Task: estimate the r2SCAN meta-GGA result for CaWO4 in I41/a (+3% uniaxial strain along [001]).
Answer: length of lattice vector a 5.226 Å, unit-cell parameter c 11.70 Å, calculated density 5.985 g cm⁻³, average nearest-neighbor distance ⟨d$_{NN}$⟩ 1.908 Å, distance from oxygen to the closest atom in its first coordination shell 1.799 Å and first-shell O bond distance (max.) 1.799 Å
When unstrained CaWO4 (scheelite, I41/a) is measured, a = 5.246, c = 11.349 Å and the density is 6.1 g/cm³ (specific gravity).